DFT results

| compound | space group | system | theory | result |
|---|---|---|---|---|
| WMoCr | - | film with its surfaces parallel to the (100) planes, thickness: approx. 9 Å, indexing: ordered cell, substitution: V for outermost Cr | PBEsol | work function 4.16 eV |
| AgAuS2 | P2_1/c | neutral Au vacancy (V(Au)), 32-atom simulation cell, with respect to the elemental phases | PBEsol | defect formation enthalpy ΔHf 1.82 eV |